DFT results

C7H8S (P21), +3.6% biaxial strain in the (010) plane
functional: r2SCAN+D3(BJ)
V/N: 10.5 Å3/atom

IrNa₂F₆ (P3̄1m, no. 162), pressure: 7.5 GPa
functional: HISS
remark: doubtful
theoretical bandgap energy: 3.21 eV

W₂S₃ (P2₁/m, no. 11)
functional: PET-OMat-S (machine-learned potential)
V/N: 16.6 Å3/atom

CuIrTi₂Hf₂ (P4/mmm, no. 123)
functional: PBEsol
B_0: 158 GPa

La2Ir4GeSi3 (P-4m2), -1.2% biaxial strain in the (001) plane
functional: LAK
theoretical bandgap energy: 0.00 eV

ZnSiO₃ (Ibam, no. 72), uniaxial strain ε = -2% along [001]
functional: r2SCAN
min. optical phonon freq. at Γ (imag. as negative): -40.06 cm^-1
one-third of the trace of the high-frequency dielectric tensor: 2.548
isotropically averaged refractive index n(λ → ∞): 1.596
lab value: unstrained ZnSiO3 (amorphous): refractive index 1.65 (at 589 nm)

GaCoMoC (P3̄m1, no. 164)
functional: LDA
remark: doubtful: it includes the strain energy of another functional's geometry
formation energy: -0.11 eV per atom

Ga₂MgTe₄ (I422, no. 97), pressure: 2 GPa
functional: PBEsol
DOS near E_F (about ±0.2 eV): 0.103 states/eV per atom

MgCaRb₂Sb₂ (Ima2, no. 46)
functional: PET-MAD-S 1.6 (machine-learned potential)
G_Hill: 12.68 GPa
E_VRH: 31.53 GPa
maximum phonon frequency at Γ (simulation cell): 252.8 cm^-1
energy difference ΔE with respect to the P4̄m2 ordered configuration: 3.298 meV/atom
Poisson's ratio (Hill): 0.243
aggregate compressional wave velocity V_P: 3.243 km/s

ZrMnF₆ (R3̄, no. 148)
functional: r2SCAN
G_Hill: 18.10 GPa
E_VRH: 35.60 GPa
elastic constant C11: 31.68 GPa
elastic constant C12: -15.07 GPa
elastic constant C13: 13.26 GPa
elastic constant C33: 52.28 GPa

TiBrI2 (Ama2), +1% uniaxial strain along [010]
functional: r2SCAN+D3(BJ)
total magnetic moment per atom: 0.25 μB per atom

Sb₂AlP₂As (I4/mmm, no. 139)
functional: BEEF-vdW
V/N: 21.3 Å3/atom